TaOsSb3 in P-4c2 by r²SCAN -> shear modulus 59 GPa, Young's modulus (Y) 152 GPa